Calculated properties

[r2SCAN on HSE06 geometries] argutite (GeO₂), Zn at the Ge position, charge -1, spin 1/2, about D2h symmetry, nucleus: Ge with 6 O at 1.87 to 1.91 Å, 5.32 Å from the atom with the most spin, mean of 4 alike: germanium-73 quadrupole coupling constant (QCC) = 16.5 MHz, net unpaired spin inside the atomic Voronoi polyhedron = -0.001 electrons